formula, system, functional, remark, result
elemental silicon, "pair made of a substitutional Al impurity and a H interstitial defect, charge 0, Cs symmetry, local vibrational mode: the highest of 2, mainly a stretch of Si-H", HSE06 at r²SCAN's lattice, "rough, as the stretch pulls hard on its neighbours", "harmonic wavenumber (64-site cell, one k-point) 2183 cm-1"
α-cristobalite SiO2(101) with 4.9 single silanols per nm², "band of the O-C stretch of CH3 bonded to O (the 2nd highest in wavenumber of 3 such; one mode per cell) at the reacting site after the step O-H* + Hf(OMe)4 → O-Hf(OMe)3* + MeOH, 1.6 nm² cell", DFT-PBEsol, such values missed their lab check in r2SCAN+rVV10; the product may have lower forms, harmonic wavenumber 1105 cm-1